orthorhombic Sb2Se3, Zr dopant on a Sb site, on the 4c site with 5 Se neighbours at a mean 2.84 Å
functional: r2SCAN+rVV10
Zr–Se nearest-neighbour bond length for charge +1: 2.75 angstrom
magnitude of the Zr displacement from its lattice site for defect charge +1: 0.47 angstrom
Zr–Se nearest-neighbour bond length for charge -1: 2.75 angstrom
magnitude of the Zr displacement from its lattice site for defect charge -1: 0.43 angstrom